initially bare wurtzite ZnO(10-10) with 6.0 × 10¹⁴ O cm⁻² each replaced by 2 Br, 1.34 nm² slab cell | HSE06//r2SCAN+rVV10 | slab VBM vs. vacuum -6.91 eV | conduction band minimum of the slab relative to vacuum -5.45 eV
cobalt disilicide (space group Fm-3m, #225), slip by 1/2[1-10] on (111), slip between atomic layers 1.54 Å apart, 3% compression along the plane normal, energies as enthalpies at fixed normal stress | r2SCAN meta-GGA (remark: not checked against measurements) | γ_usf with in-plane atomic positions held fixed and relaxation along the plane normal 1875 mJ/m² | fractional slip displacement at the energy maximum, relaxed only along the plane normal 0.5 | theoretical shear strength from the maximum slope of the γ-surface slip path, with relaxation only perpendicular to the slip plane 19.73 GPa
Co impurity at the hcp Ru (11-24)[1-100] symmetric tilt GB, substitutional at Ru site, 1.55 solute atoms/nm² | PBEsol + Landauer transport (remark: the same calculation in r2SCAN missed its lab check on pure metals' clean boundaries; what a magnetic solute adds depends strongly on the functional; the functionals differ on the solute's moment; may not be converged; its magnetic state is unsure) | solute-induced increase in specific grain boundary resistance -0.010 fΩ m² | resistance-area product 0.731 fΩ m² | mean electron reflectivity 56.2 % | ballistic Landauer conductance per unit area 0.7683 ×10¹⁵ S/m²
amorphous InGaZnO4 with 6.9 OH groups/nm², surface In atom (bonded to 5 O, and to Cl of the adsorbate; 1.2 Å below the adsorbate-free surface's top heavy atom) beside reacted TaCl5 (split into Cl4Ta (on In and O) and Cl (on Ga)), adsorbed at a surface density of 0.86 × 10¹⁴ per cm² | r2SCAN+rVV10 (remark: one small patch, and a learned potential made the glass; the surface is metastable, as it has a lower form; other products may be lower) | shortest In–O bond 2.07 angstrom | longest In–O bond length 2.26 angstrom | In–Cl(ads) bond length 2.67 angstrom